crystal  symmetry  functional  remark  magnetic moment per atom [μB per atom]
Cs2KSbCl6  Fm-3m  r2SCAN+rVV10  -  0.00
löllingite (iron diarsenide)  -  r2SCANh  -  0.00
cubic GeNi4O8Ti  No. 216  r2SCAN+U  -  0.00
orthorhombic Bi3GaS6  No. 36  r2SCAN+rVV10  -  0.00
trigonal GaGe2Sr  No. 164  r2SCAN+rVV10  -  0.00
tetragonal GeSi2Sn  No. 122  r2SCAN+rVV10  -  0.00
tetragonal CaRu3Ta2  No. 123  r²SCAN  -  0.00
monoclinic BiPtSn  No. 10  r²SCAN  -  0.00
rhombohedral CaCs4I6  No. 167  r2SCAN+rVV10  -  0.00
monoclinic Cu2Ga2STe3  No. 5  r2SCAN+rVV10  -  0.00
orthorhombic Fe2Hf3Si3  No. 63  r2SCAN+rVV10  -  0.00
ScZrTe4  P2/m  r2SCAN+D4  -  0.00
B1 neodymium monotelluride  -  r²SCAN  4f moments left out  0.00
Ba11Bi9O30  P-1  r²SCAN  -  0.00
ScSeS  P-1  r2SCAN+rVV10  -  0.00
tetragonal BiGd2N  No. 129  r²SCAN  the magnetic order is undecided  3.50
orthorhombic AgNbRb2Te4  No. 70  r2SCAN+rVV10  -  0.00
tetragonal P2Ru4Zn  No. 123  r²SCAN  -  0.00
orthorhombic trinickel boride  No. 62  LDA  -  0.00
cubic Mg2NSc6  No. 225  r²SCAN  -  0.00
ZrO2  Pca21  r²SCAN  -  0.00
Cu2InAlSe2S2  C2  r²SCAN  -  0.00
monoclinic Ba2GeSb2  No. 14  r2SCAN+rVV10  -  0.00
Mn4FeSi3  P-31m  r²SCAN  -  1.70